When the (11-20) surface of TiCrC2 (R-3m) (7.3 Å film) is calculated with r2SCAN, the E_surf is 2.98 J/m2.
When the CN2Nb2Ti (010) surface (Imm2, No. 44) (8.7 Å thick layer) is calculated with PBEsol, the electronic density of states near the Fermi level (within about 0.2 eV) is 0.462 states/eV per atom.